Computed values

formula; symmetry; method; R at λ = 450 nm [%]; R at λ = 550 nm [%]; R at λ = 633 nm [%]; R at λ = 650 nm [%]
BaLa3Ru; Pmmm; r2SCAN; 51; 52; 53; 53
FePt2Rh; P4/mmm; r2SCAN; 70; 70; 68; 68